Computed values

| Formula | Case | Method | Remark | Result |
|---|---|---|---|---|
| bare m-WO3(001) surface | ordered monolayer of the amine C4H11N (R-NH2 → RNH2*, R = butyl) | BEEF-vdW on rev-vdW-DF2 geometries | not checked against measurements; a small difference, which magnifies errors | reaction energy ΔE_r per molecule inserted into the monolayer (from 1.84 to 3.69 molecules/nm², negative if downhill) -1.4 eV |
| TiN(100) (clean surface) | inhibitor layer of trimethylamine (bound by NMe3 → C3H8N* + ½ H2), 1.78 nm² of surface per supercell | RPBE//r2SCAN+rVV10 | r2SCAN+rVV10 missed its lab check on layers' densities and losses; its electronic state is in doubt; this layer may not form | stepwise reaction energy per added molecule for a coverage increase from 0 to 0.6 molecules/nm² 0.84 eV; stepwise reaction energy per added molecule for a coverage increase from 0.6 to 1.1 molecules/nm² 0.82 eV; stepwise reaction energy per added molecule for a coverage increase from 1.1 to 1.7 molecules/nm² 0.84 eV; stepwise reaction energy per added molecule for a coverage increase from 1.7 to 2.2 molecules/nm² 0.84 eV; stepwise reaction energy per added molecule for a coverage increase from 2.2 to 2.8 molecules/nm² 1.15 eV; stepwise reaction energy per added molecule for a coverage increase from 2.8 to 3.4 molecules/nm² 2.15 eV |
| amorphous Al2O3 with 7.2 OH per 100 Å² of surface | inhibitor layer of methanethiol (bound by MeSH + OH* → CH3S* + H2O), 1.11 nm² of surface per supercell | HSE06-D3(BJ)//r2SCAN+rVV10 | r2SCAN+rVV10 missed its lab check on layers' densities and losses; one patch of a glass that a learned potential made; the full layer is unfavourable at 200 °C and 100 Pa; the slab has a lower form | stepwise reaction energy per added molecule for a coverage increase from 3.6 to 4.5 molecules/nm² 0.09 eV; stepwise reaction energy per added molecule for a coverage increase from 4.5 to 5.4 molecules/nm² 0.51 eV |
| bare W(110) | ordered monolayer of the phosphonic acid C6H7O3P (R-PO(OH)2 → RPO3H* + ½ H2, R = phenyl) | r2SCAN+rVV10 on rev-vdW-DF2 geometries | not checked against measurements; a small difference, which magnifies errors | reaction energy ΔE_r per molecule inserted into the monolayer (from 3.54 to 4.04 molecules/nm², negative if downhill) -3.6 eV; reaction energy ΔE_r per molecule inserted into the monolayer (from 4.04 to 4.72 molecules/nm², negative if downhill) -4.6 eV |
| adsorbate-free Mo(110) surface | ordered monolayer of the carboxylic acid C13H23F3O2 (R-COOH → RCOO* + ½ H2, R = 12,12,12-trifluorododecyl) | r2SCAN+rVV10 on rev-vdW-DF2 geometries | not checked against measurements; a small difference, which magnifies errors; at one density or more, a carboxylate has bent over, and binds through its carbon too | reaction energy ΔE_r per molecule inserted into the monolayer (from 3.58 to 4.09 molecules/nm², negative if downhill) -2.7 eV; reaction energy ΔE_r per molecule inserted into the monolayer (from 4.09 to 4.77 molecules/nm², negative if downhill) -3.4 eV |
| amorphous SiO2 with 4.1 OH per 100 Å² of surface | inhibitor layer of benzotriazole (bound by benzotriazole + OH* → C6H4N3* + H2O), 1.45 nm² of surface per supercell | r2SCAN+rVV10 | this method missed its lab check on layers' densities and losses; one patch of a glass that a learned potential made; the slab has a lower form | stepwise reaction energy per added molecule for a coverage increase from 0 to 0.7 molecules/nm² 0.12 eV; stepwise reaction energy per added molecule for a coverage increase from 0.7 to 1.4 molecules/nm² 0.18 eV |
| amorphous HfO2 with 6.7 OH per 100 Å² of surface | inhibitor layer of benzotriazole (bound by benzotriazole + OH* → C6H4N3* + H2O), 1.19 nm² of surface per supercell | ωB97M-V//r2SCAN+rVV10 | r2SCAN+rVV10 missed its lab check on layers' densities and losses; one patch of a glass that a learned potential made | stepwise reaction energy per added molecule for a coverage increase from 0 to 0.8 molecules/nm² -0.46 eV; stepwise reaction energy per added molecule for a coverage increase from 0.8 to 1.7 molecules/nm² -0.36 eV; stepwise reaction energy per added molecule for a coverage increase from 1.7 to 2.5 molecules/nm² -0.84 eV; stepwise reaction energy per added molecule for a coverage increase from 2.5 to 3.3 molecules/nm² -0.41 eV; stepwise reaction energy per added molecule for a coverage increase from 3.3 to 4.2 molecules/nm² -0.27 eV; stepwise reaction energy per added molecule for a coverage increase from 4.2 to 5 molecules/nm² 0.70 eV |
| adsorbate-free Ag(111) surface | ordered monolayer of the thiol C6H6S (R-SH → RS* + ½ H2, R = phenyl) | r2SCAN+rVV10 on rev-vdW-DF2 geometries | not checked against measurements; without the metal adatoms that real thiolates bind; a small difference, which magnifies errors | reaction energy ΔE_r per molecule inserted into the monolayer (from 3.47 to 3.97 molecules/nm², negative if downhill) -1.1 eV; reaction energy ΔE_r per molecule inserted into the monolayer (from 3.97 to 4.63 molecules/nm², negative if downhill) -1.2 eV |
| Ru(0001) (clean surface) | inhibitor layer of 1,3-dimethylimidazol-2-ylidene (bound by IMe → C5H7N2* + ½ H2), 1.57 nm² of surface per supercell | optB88-vdW//r2SCAN+rVV10 | r2SCAN+rVV10 missed its lab check on layers' densities and losses | stepwise reaction energy per added molecule for a coverage increase from 3.8 to 4.4 molecules/nm² 1.14 eV |
| bare Cu(111) | ordered monolayer of the carboxylic acid C12H25NO2 (R-COOH → RCOO* + ½ H2, R = 11-aminoundecyl) | optB88-vdW on rev-vdW-DF2 geometries | not checked against measurements; a small difference, which magnifies errors | reaction energy ΔE_r per molecule inserted into the monolayer (from 3.64 to 4.55 molecules/nm², negative if downhill) -2.5 eV; reaction energy ΔE_r per molecule inserted into the monolayer (from 4.55 to 5.21 molecules/nm², negative if downhill) -1.5 eV |
| bare m-ZrO2(-111) surface | ordered monolayer of the thiol C6H6S (R-SH → RS* + H*, R = phenyl, H* on a surface anion) | rev-vdW-DF2 | not checked against measurements; a small difference, which magnifies errors; at one density or more, protons moved, so the layer isn't quite the equation's product | reaction energy ΔE_r per molecule inserted into the monolayer (from 2.25 to 4.51 molecules/nm², negative if downhill) -0.7 eV |
| Cu2O(100) with 5.6 bridging OH/nm² (model of native copper oxide) | inhibitor layer of bis(dimethylamino)dimethylsilane (bound by SiMe2(NMe2)2 + H* → SiC4H12N* + C2H7N), 1.43 nm² of surface per supercell | rev-vdW-DF2//r2SCAN+rVV10 | r2SCAN+rVV10 missed its lab check on layers' densities and losses | stepwise reaction energy per added molecule for a coverage increase from 0 to 0.7 molecules/nm² -1.04 eV; stepwise reaction energy per added molecule for a coverage increase from 0.7 to 1.4 molecules/nm² -1.17 eV; stepwise reaction energy per added molecule for a coverage increase from 1.4 to 2.1 molecules/nm² -0.45 eV |